| compound | space group | system | functional | result |
|---|---|---|---|---|
| K2NiBr5 | #107 | neutral vacancy on the Ni sublattice, 32-site supercell | hybrid DFT (HSE06) | computed widest gap near the Fermi level 0.732 eV; net spin moment of the cell 4 μB |
| wurtzite-derived Zn3MoN4 | - | - | optB88-vdW | computed widest gap near the Fermi level 2.181 eV; computed gap between filled and empty levels 2.181 eV |
| sodium lithium carbonate | #189 | O-site Cl (5-fold site), 1 out of 18 | hybrid DFT (HSE06) | computed widest gap near the Fermi level 3.254 eV; computed gap between filled and empty levels 3.254 eV; net spin moment of the cell 1 μB; largest spin moment on one atom 0.193 μB |
| Cd5Zn3Se2Te6 | #160 | neutral vacancy on the Te sublattice (site 1 of 6), 48-site supercell | hybrid DFT (HSE06) | computed widest gap near the Fermi level 1.052 eV; computed gap between filled and empty levels 1.052 eV |